First-principles data

When orthorhombic K2Se2S (#36) is calculated with HSE06, the calculated VBM–CBM gap is 1.80 eV.

We ran r²SCAN + spin-orbit coupling on BaBiO3 (R3) and found that its spin splitting of the valence band is 1 meV, its conduction band spin-splitting energy is 6 meV and its conduction-band spin-splitting coefficient α is 0.07 eV Å.

When monoclinic Rb4Zr3Te16 (#15) is calculated with r²SCAN+rVV10, the heat of formation is -0.84 eV atom⁻¹.

We ran r2SCAN on orthorhombic SrGe2B2O8 (#62) and found that its ratio of bulk modulus to shear modulus is 1.80, its longitudinal wave velocity is 6.33 km/s, its transverse sound velocity is 3.57 km/s, its average speed of sound is 3.97 km/s, its Debye temperature is 519 K and its κL,min is 1.4 W/mK.

We ran r2SCAN on hexagonal Ti10Si3As3 (#189) and found that its plasma frequency ωp is 2.37 eV, its vF,rms is 2.30 ×10⁵ m/s, its product of electrical resistivity ρ and carrier mean free path λ is 21.9 ×10⁻¹⁶ Ω m², its minimum plasma frequency is 1.54 eV, its maximum plasma frequency is 3.49 eV and its best-axis ρλ is 11.3 ×10⁻¹⁶ Ω m².

We ran r2SCAN on monoclinic Cu2ZnSiTe2S2 (#5) and found that its me* along b is 0.18 mₑ, its effective electron mass at 20° to the c direction is 0.21 mₑ and its electron effective mass at 20° from the normal to the bc plane is 0.22 mₑ.

We ran r2SCAN on hexagonal SrCaNi4Sn2 (#187) and found that its Ni 3d orbital occupancy per atom is 9.0, its occupied Ni 3d band centre relative to EF is -1.63 eV, its Sn 5s orbital occupancy per atom is 1.5, its occupied Sn 5s band centre relative to EF is -8.20 eV, its Sn 5p orbital occupancy per atom is 3.5 and its occupied Sn 5p band centre relative to EF is -3.12 eV.

We ran r2SCAN on triclinic AcReO4F2 (#1) and found that its conduction-band effective mass is 6.20 mₑ.

When tetragonal La2Co3NiAs4 (#115) is calculated with r2SCAN, the total magnetic moment per atom is 0.00 μB/atom.

We ran r2SCAN on monoclinic PdGaTeO6 (#15) and found that its Ga-site Vzz is 4.11 ×10²¹ V/m², its (Vxx − Vyy)/Vzz at the Ga site is 0.36, its absolute value of the nuclear quadrupole coupling constant of gallium is 17.0 MHz, its max. NQR freq. (Ga) is 8.68 MHz, its Te-site Vzz is -9.30 ×10²¹ V/m² and its (Vxx − Vyy)/Vzz at the Te site is 0.44.

When triclinic C16H12N4S2 (#2) is calculated with r²SCAN+rVV10 shifted to the HSE06 gap, the refractive index at 589 nm for light polarized at 31° to a is 1.70, the index of refraction at 23° to the b-axis for a wavelength of 589 nm is 2.28 and the refractive index n for 589 nm light polarised at 32° to the c axis is 2.45.

We ran r2SCAN on tetragonal NiPdPt4 (#123) and found that its bulk resistivity times mean free path along the axis where the product is largest is 7.35 ×10⁻¹⁶ Ω m² and its current spin polarization is 6 %.

When orthorhombic K2NaAlSb2 (#72) is calculated with r²SCAN+rVV10, the E_hull is 0.0 meV/atom, the cohesive energy (E_coh) is 2.66 eV atom⁻¹, the theoretical density is 3.23 g cm⁻³ and the formation energy with SOC is -0.607 eV atom⁻¹.

We ran r2SCAN on trigonal CsKHgF6 (#156) and found that its Hg-projected spin moment magnitude from a calculation with spin-orbit coupling is 0.57 Bohr magnetons and its F-projected spin moment magnitude from a calculation with spin-orbit coupling is 0.23 Bohr magnetons.

When monoclinic TiPd5Au4 (#12) is calculated with r2SCAN, the N(EF) with SOC is 0.41 per eV per atom.

When Rb2K2ZnAs2 (R-3m) is calculated with r²SCAN+rVV10, the in-plane (ab) hole effective mass is 2.4 mₑ and the effective mass of holes in the c direction is 7.4 mₑ.